| compound | space group | case | functional | remark | result |
|---|---|---|---|---|---|
| reaction Ni(iPr-dad)2* → Ni(CH3CH(CH3)NCHCHNC(CH3)CH3)(iPr-dad)* + H* on Ni/Si-terminated NiSi(111) precovered with 13.0 Si per nm² | - | 1.54 nm² cell, iPr-dad: 1,4-diisopropyl-1,4-diazabutadiene | r2SCAN+rVV10//rev-vdW-DF2 | the same calculation in rev-vdW-DF2 missed its lab check on clean surfaces' barriers; the search may have missed a lower arrangement of the layer | activation energy from the adsorbed reactant 0.17 eV; E_TS relative to the gas-phase reactant -0.98 eV |
| the gas-phase dissociative ionization e⁻ + RuO2I → RuOI⁺ + O + 2 e⁻ | - | - | PBE0-D3(BJ)//ωB97X-D3(BJ) | not checked against measurements; a ground state's spin is unsure | 0 K thermochemical threshold energy 13.72 eV |
| reaction SnCl(OH)2(g) + e⁻ → Sn(OH)2⁺(g) + Cl⁻(g) + e⁻ | - | - | ωB97M-V//ωB97X-D3(BJ) | not checked against measurements | 0 K thermochemical threshold energy 7.70 eV |
| CH3CH2OH/Ir(111) | - | - | optB88-vdW//rev-vdW-DF2 | the same calculation in rev-vdW-DF2 missed its lab check | energy of adsorption (negative = exothermic) -0.83 eV; formation energy relative to CH4(g), H2O(g) and H2(g) 0.82 eV |
| NbSi2 | P6222, #180 | point defect Ni_Si | DFT-PBEsol | not checked against measurements | formation energy relative to the most stable Ni site in the extreme Nb-rich limit, where a native defect has zero formation energy 0.00 eV; formation energy relative to the most stable Ni site in the extreme Si-rich limit, where a native defect has zero formation energy 3.06 eV; formation energy above that of the most favorable Ni site, for chemical potentials at the middle of their allowed range 0.00 eV |
| aqueous [VO(C6H5O2)(OH)2] | - | tetrahedral, singlet, ligand bound by 1 phenolic O, protonated at phenolic O; ligand, in any protonation state: catecholate | B3LYP-D4/C-PCM with no outer waters | - | maximum harmonic vibrational wavenumber 3771 1/cm |
| interstitial O at the (8 -9 1 5)/(4 -3 -1 -15) asymmetric grain boundary (86°) of hcp Ru | - | site ranked 3 of 143 by stability with a machine-learned interatomic potential (1 = most stable), 0.97 solute atoms/nm² | DFT-PBEsol | not checked against measurements | segregation energy vs. lowest-energy bulk site in Ru (E_seg < 0: bound) -2.08 eV |
| unsupported 5-cation-layer HfO2 (-111) slab cleaved from the monoclinic P21/c phase | - | each surface carrying 1 added NH3 per 44 Å² | PBEsol on r2SCAN+rVV10 geometries | not checked against measurements | surface energy (mean of both faces, relative to the crystal and free NH3 at 0 K) 0.73 J m⁻²; relative energy (references: bulk monoclinic P21/c and free NH3, 0 K) 198.0 meV per cation; ΔE per adsorbed NH3 with respect to the clean film (negative when adsorption is favored) -1.224 eV |
| polar orthorhombic (Pca21) Hf0.5Zr0.5O2 with Ge on 6.25% of the cation sites | - | at zero stress, single quasirandom Hf15Zr15Ge2O64 supercell without domain walls, tensor axes: 1 long axis, 3 along P (P = 0 in fluorite) | DFT-PBEsol | not checked against measurements; uncertain, as one strain is very soft | piezoelectric tensor component d33 -2.1 pm/V; piezoelectric tensor component d31 -6.1 pm/V; piezoelectric tensor component d32 -2.1 pm/V; piezoelectric tensor component d15 -6.4 pm/V; piezoelectric tensor component d24 11.0 pm/V |
| TiSi2 | Fddd, #70 | mode I cleavage on (101), C54 phase, b < a < c, cleaved at the 1.03 Å interlayer spacing, both surfaces Si-terminated | r2SCAN+rVV10 on r2SCAN geometries | not checked against measurements | relaxed work of separation W_sep in the 1×1 surface cell (both surfaces combined) 4.48 J m⁻²; ideal work of separation W_sep to create two unrelaxed surfaces 4.75 J m⁻²; rigid-block cohesive strength estimated at the separation of maximum traction in r2SCAN 32.7 GPa |
| gas-phase dissociative ionization e⁻ + AlH(NMe2)2 → AlH(NMe2)⁺ + NMe2 + 2 e⁻ | - | - | CCSD(T)//ωB97X-D3(BJ) | not checked against measurements | 0 K thermochemical threshold energy 10.62 eV |
| fluorinated (001) surface of monoclinic ZrO2 with a bridging F coverage of 7.5 nm⁻² | - | surface Zr atom (bonded to 4 O and 2 F; 1.1 Å below the surface's top heavy atom; one of 4 alike) | r2SCAN+rVV10 | - | min. Zr-O bond distance 1.93 angstrom; longest Zr-O bond distance 2.18 angstrom; min. Zr-F bond distance 2.11 angstrom; longest Zr-F bond distance 2.14 angstrom |
| Ga2O3 with an amorphous structure | - | O atom (neighbours Ga at 1.81 Å (which has 4 O), Ga at 1.84 Å (5 O), Ga at 1.90 Å (5 O)), quenched sample no. 1, free of defects, convolved with a 1 eV broadening function, energies calibrated on the observed peak of ZnO | LAK with a full core hole on r2SCAN geometries | such values missed their lab check; a learned potential made the glass | X-ray absorption onset E_onset at the O K edge (0.25 Mb criterion) 533.05 eV; center of gravity of the O K-edge absorption from 528 to 548 eV 539.24 eV; photon energy of the 1st of 2 absorption maxima at the oxygen K edge 534.8 eV; E_peak (O K-edge XAS, 2nd of 2 peaks) 542.2 eV |
| amorphous In-Ga-Zn oxide (In:Ga:Zn = 2:1:1) | - | O atom (bonded to 3 In and 1 Ga; 2.41 Å from the defect) at interstitial H (charge -1; as a hydroxyl; nearest metals Zn at 2.5 Å, Zn at 2.6 Å, Ga at 2.7 Å, In at 2.8 Å and Ga at 3.0 Å) | DFT-r2SCAN | such values missed their lab check; a learned potential made the glass; the structure isn't a minimum in HSE06; metals trap two of the electrons, and in HSE06 such forms are almost never as stable as charge +1; includes a lasting rearrangement of the glass | oxygen-17 quadrupolar coupling C_Q -4.50 MHz; EFG asymmetry parameter η 0.55 |
| gas-phase dissociative electron attachment e⁻ + WF5(NHMe) → WF5 + NHMe⁻ | - | - | PBE0-D3(BJ)//ωB97X-D3(BJ) | not checked against measurements | 0 K thermochemical threshold energy 2.95 eV |
| reaction SiBr2Cl* → SiBr2* + Cl* on Si-terminated ZrSi2(021) (axes c < a < b) | - | - | harmonic transition-state theory on RPBE//rev-vdW-DF2 | the saddle has no imaginary mode on a rigid slab; the surface itself rearranges | log10 of the forward rate constant in s⁻¹ at 200 °C 4.5; log10 of the forward rate constant in s⁻¹ at 300 °C 5.9; log10 of the forward rate constant in s⁻¹ at 400 °C 6.8; log10 of the backward rate constant in site⁻¹ s⁻¹ at 300 °C and unit coverages 0.0 |